Ag$_{2}$BaIn$_{4}$ (Cmmm, No. 65) / DFT (r2SCAN) / spectral width of the hyperbolic regime: 0.00 eV / mean interband ε″ (800–2500 nm): 45